Calculated properties

Calculations on a Nb₈Ge(100) slab [Fmmm] (9.2 Å film) with GGA-PBEsol yield a work function Φ of 4.43 eV.